DFT results

* RaMn$_2$N$_2$ in I$\bar{4}$m2, No. 119: r2SCAN bulk modulus B$_0$ 97 GPa